Computed values

GAM run on Sr3RuO6 (C2/m) (remark: doubtful: it includes the strain energy of another functional's geometry) finished: enthalpy of formation = -1.75 eV/atom
DFT-LDA run on MnAuNiAl (Pmmm) (remark: not the ground state) finished: V/N = 12.9 Å³/atom
DFT (PBEsol) run on MnTeS2 (R-3m), +2% biaxial strain in the (0001) plane finished: cell length a = 3.417 Å, c-axis lattice parameter = 23.26 Å, calculated density = 5.223 g/cc, average nearest-neighbor distance ⟨dNN⟩ = 2.403 Å, shortest S–neighbor distance in the first coordination shell = 2.316 Å, distance from sulfur to the furthest atom in its first coordination sphere = 2.316 Å
mTASK run on Ir8Ni (I4/mmm), +1.5% uniaxial strain along [100] finished: calculated energy gap = 0.00 eV
HSE06 hybrid DFT run on Sr3C (Cmme), on the lattice of Ba3C finished: near-Fermi-level density of states (DOS, window half-width ≈ 0.2 eV) = 0.877 states/eV per atom
DFT-LDA run on MgRh2S4 (Fd-3m) (remark: doubtful: it includes the strain energy of another functional's geometry) finished: enthalpy of formation = -0.94 eV/atom
PET-MAD-S 1.6 (machine-learned potential) run on Cu2HgGeSe3Te (Amm2) finished: bulk modulus B = 56 GPa
SevenNet-l3i5 (machine-learned potential) run on Mn2CrSi (I4/mmm) (remark: doubtful: it relaxed to a cell whose proportions differ from the given one's by over 8%) finished: modulus of rigidity (Hill average) = 74.59 GPa, E_VRH = 204.0 GPa, C11 = 371.3 GPa, C12 = 218.4 GPa, C13 = 213.8 GPa, C33 = 298.4 GPa
DFT (PBEsol) run on AgAuSn (F-43m) finished: near-Fermi-level density of states (DOS, window half-width ≈ 0.2 eV) = 0.369 states/eV per atom, Fermi velocity averaged over the Fermi surface = 11.13 10⁵ m/s, modulus of rigidity (Hill average) = 7.14 GPa, E_VRH = 20.86 GPa, C11 = 95.49 GPa, C12 = 87.10 GPa
DFT (PBEsol) run on MgCd2Zn2O5 (P1) (remark: doubtful: it relaxed to a cell whose proportions differ from the given one's by over 8%) finished: V/N = 13.4 Å³/atom
r2SCAN meta-GGA run on InBNSb (P3m1) finished: calculated density = 6.255 g/cc, average nearest-neighbor distance ⟨dNN⟩ = 2.086 Å, cell length a = 3.232 Å, c-axis lattice parameter = 15.34 Å, average distance from the B site to its first coordination shell = 1.805 Å
HISS run on orthorhombic SrCuO2 finished: net magnetization = 0.25 μB per atom